Calculated properties

## La-Mg-Zn compound La4MgZn3 (#229)
DFT-r2SCAN results
atomic volume: 27 Å3/atom